{"compound": "Ba₂GaSe₅Sn", "space_group": "Cmc2₁, #36", "method": "r2SCAN+rVV10", "mean Bader basin volume V_Bader of Ba [Å^3]": 26.7, "mean Bader basin volume V_Bader of Ga [Å^3]": 15.1, "mean Bader basin volume V_Bader of Sn [Å^3]": 20.3, "mean Bader basin volume V_Bader of Se [Å^3]": 34.0}
{"compound": "Bi₂CSc₂Ti₂", "space_group": "I4/mmm, #139", "method": "r²SCAN", "electric field gradient (EFG) Vzz at scandium nuclei [×10²¹ V/m²]": -4.73, "Sc quadrupolar asymmetry parameter ηQ": 0.01, "magnitude of CQ(Sc) [MHz]": 25.2, "position of the highest-frequency peak in the scandium NQR spectrum [MHz]": 5.40, "electric field gradient (EFG) Vzz at titanium nuclei [×10²¹ V/m²]": -10.4, "Ti quadrupolar asymmetry parameter ηQ": 0.22}
{"compound": "Cu₂HgO", "space_group": "I4₁/amd, #141", "method": "r²SCAN", "magnitude of CQ(O) [MHz]": 2.69, "position of the highest-frequency peak in the oxygen NQR spectrum [MHz]": 0.808}
{"compound": "Ra2H2Po", "space_group": "I4/mmm", "method": "r2SCAN+rVV10", "hydrogen 1s occupation number per atom": 1.7, "DOS-weighted average of E − E_VBM over occupied H 1s states [eV]": -1.85, "polonium 6p occupation number per atom": 5.4, "DOS-weighted average of E − E_VBM over occupied Po 6p states [eV]": -0.83}
{"compound": "C₁₂H₁₆CuN₄O₄", "space_group": "P2₁/c, #14", "method": "r2SCAN+rVV10", "electron effective mass mn* (density of states) [mₑ]": 16, "Nc at 300 K [cm⁻³]": 1.6e+21, "spacing of the two lowest conduction bands in the spin channel of the CBM [eV]": 0.00, "energy separation to the opposite-spin conduction band minimum [eV]": 1.25, "mh* [mₑ]": 4.0, "hole DOS effective mass [mₑ]": 4.9}
{"compound": "C₁₆H₁₆Ag₂F₆N₂O₆S₄", "space_group": "P1̄, #2", "method": "r2SCAN+rVV10", "mean Bader basin volume V_Bader of F [Å^3]": 15.5}
{"compound": "NiRh₃Ti₄", "space_group": "P4/mmm, #123", "method": "r²SCAN", "titanium 3d occupation number per atom": 2.8, "barycentre of the filled part of the Ti 3d band referenced to the Fermi energy [eV]": -2.59, "nickel 3d occupation number per atom": 8.8, "barycentre of the filled part of the Ni 3d band referenced to the Fermi energy [eV]": -2.54, "rhodium 4d occupation number per atom": 8.3, "barycentre of the filled part of the Rh 4d band referenced to the Fermi energy [eV]": -3.55}
{"compound": "SmTlZn", "space_group": "P6₃/mmc, #194", "method": "r²SCAN", "absorption cross section per unit volume of a small sphere in water from 400 to 700 nm [μm²/μm³]": 16, "absorption cross section per unit volume of a small sphere in water from 700 to 1350 nm [μm²/μm³]": 5.6}
{"compound": "Mg8IrAg2", "space_group": "C2/m", "method": "r²SCAN", "unscreened Drude plasma frequency ħω_p [eV]": 5.45, "minimum principal-axis bare plasma energy ħω_p,min [eV]": 4.54, "lowest bulk plasmon energy [eV]": 11.06, "Q_LSP (−ε′/ε″) at 633 nm": 0.55, "total solar absorptance of an opaque surface [%]": 26, "T_lum (film thickness 10 nm) [%]": 24}
{"compound": "Br₂FLa₂N", "space_group": "Ibam, #72", "method": "r2SCAN shifted to the HSE06 gap", "energy at which direct absorption first reaches 1 per micrometre [eV]": 4.60, "calculated optical absorption onset relative to Eg [eV]": 0.84, "energy at which direct absorption first reaches 10 per micrometre [eV]": 4.86, "direct optical absorption coefficient α at λ = 589 nm [per μm]": 0.00, "η_max of an ideal 0.5 μm thick solar cell (direct transitions only) [%]": 0.0}
{"compound": "Sc2ZrIr3", "space_group": "P4/mmm", "method": "r²SCAN", "wavelength of the dip in R(λ) [nm]": 390, "reflectivity at the bottom of the spectral dip [%]": 39}
{"compound": "F₈Li₅Ni", "space_group": "Cmmm, #65", "method": "HSE06", "size of the largest magnetic moment inside any nickel atomic sphere [μ_B]": 0.85}